Computed values

[r²SCAN] tantalum mononitride (space group P-6m2, #187), V_Ta–O complex, O coordination: 2 Ta + 4 N: minimum O-Ta distance = 1.87 Å, minimum O-N distance = 2.34 Å, off-centre distance of oxygen from the closest ideal tantalum site (vacated) = 1.37 Å